DFT results

a-HfO2 with a surface OH coverage of 6.7 per nm², reaction [CH3S]* + HfCl4 → Cl* + [CH3S]HfCl3 at a full inhibitor layer of methanethiol (bound by MeSH + OH* → CH3S* + H2O; 3.3 per nm²), 1.19 nm² cell by rev-vdW-DF2//r2SCAN+rVV10 (remark: not checked against measurements; from a constrained structure, not a true saddle; one patch of a glass that a learned potential made; the constraint may raise the top; the products lie above the transition state) => ETS − E(separated reactants) -0.31 eV